{"formula": "Ta2RuRh", "sg": "Fm-3m", "xc": "SCAN", "density of states within about 0.2 eV of the Fermi energy [states/eV per atom]": 1.345, "avg. Fermi velocity vF [10⁵ m/s]": 3.424}
{"formula": "MgHf3N4", "sg": "Pm-3m", "xc": "HISS", "density of states within about 0.2 eV of the Fermi energy [states/eV per atom]": 0.121}
{"formula": "TaW2B6", "sg": "R-3m", "case": "-0.5% axial strain in the [11-20] direction", "xc": "DFT-LDA", "density of states within about 0.2 eV of the Fermi energy [states/eV per atom]": 0.305}
{"formula": "NbVW2", "sg": "Fm-3m", "xc": "DFT (PBEsol)", "density of states within about 0.2 eV of the Fermi energy [states/eV per atom]": 0.726, "avg. Fermi velocity vF [10⁵ m/s]": 6.317, "Hill-averaged shear modulus GH [GPa]": 77.49, "polycrystalline Young's modulus (Hill) [GPa]": 211.1, "elastic stiffness coefficient c11 [GPa]": 399.2, "elastic stiffness coefficient c12 [GPa]": 183.1}
{"formula": "MgHfZn6", "sg": "P4/mmm", "xc": "hybrid DFT (HSE06)", "density of states within about 0.2 eV of the Fermi energy [states/eV per atom]": 0.402}
{"formula": "Hf2PSe2", "sg": "R-3m", "xc": "DFT-LDA", "density of states within about 0.2 eV of the Fermi energy [states/eV per atom]": 0.294}
{"formula": "NbMoN", "sg": "P4/nmm", "case": "-2% biaxial strain in the (001) plane", "xc": "BLYP", "density of states within about 0.2 eV of the Fermi energy [states/eV per atom]": 0.304, "E_strain [meV/atom]": 19.02, "⟨σ∥⟩ (tension positive) [GPa]": -11.96}
{"formula": "Hf2Ni", "sg": "I4/mcm", "xc": "DFT (PBEsol)", "density of states within about 0.2 eV of the Fermi energy [states/eV per atom]": 1.026}
{"formula": "AgCuZnGeTe4", "sg": "I-4", "case": "+0.75% biaxial strain in the (001) plane", "xc": "r2SCAN-L", "density of states within about 0.2 eV of the Fermi energy [states/eV per atom]": 0.090}
{"formula": "TiNiSi4", "sg": "R-3m", "case": "-0.75% axial strain in the [11-20] direction", "xc": "DFT (PBEsol)", "density of states within about 0.2 eV of the Fermi energy [states/eV per atom]": 0.352, "E_strain [meV/atom]": 0.400, "uniaxial normal stress (compression negative) [GPa]": -1.179}
{"formula": "TaZnAl2", "sg": "P4/mmm", "xc": "MS1", "density of states within about 0.2 eV of the Fermi energy [states/eV per atom]": 0.433, "avg. Fermi velocity vF [10⁵ m/s]": 6.253}
{"formula": "Co2Ge2STe3", "sg": "R3m", "case": "lattice parameters set to Sn2Ge2STe3 values", "xc": "optB88-vdW", "density of states within about 0.2 eV of the Fermi energy [states/eV per atom]": 0.605, "spin polarization near the Fermi level [%]": -35.34, "maximum site-projected spin moment [Bohr magnetons]": 1.261}